Simulation summary

TlNbF6 (R-3) | r2SCAN+rVV10 | formation enthalpy: -3.1 eV/atom